We ran r2SCAN on Ge substituting for Ga (next to 1 As and 3 Sb) in In5Ga2As3Sb4 (space group Cm) (1 in 6) (remark: doubtful) and found that its substitution energy is 1.0 eV.